Cu-site Nb in amorphous Cu50Ta50, average over sites by PBEsol on r2SCAN geometries (remark: the same calculation in r2SCAN missed its lab check; a learned potential made the glass; only 1 site gave a value; sites were chosen for an easy hop of the host's atom) => relative activation energy for vacancy hopping vs Cu (barrier difference less binding) -0.34 eV
Cu-site Au in amorphous Cu50Zr50, average over sites by RPBE on r2SCAN geometries (remark: the same calculation in r2SCAN missed its lab check; a learned potential made the glass; some hops end in hardly any well; sites were chosen for an easy hop of the host's atom) => relative activation energy for vacancy hopping vs Cu (barrier difference less binding) -0.17 eV